crystal & space group & theory & bulk modulus B [GPa] \\
\hline
PrAlSi2 & P-3m1 & r2SCAN meta-GGA & 81 \\
CrPd2Si3 & Pmc21 & r2SCAN meta-GGA & 177 \\
Ti2TaCu6 & P6/mmm & r2SCAN meta-GGA & 165 \\
Ba6Ag5 & Immm & r2SCAN meta-GGA & 22 \\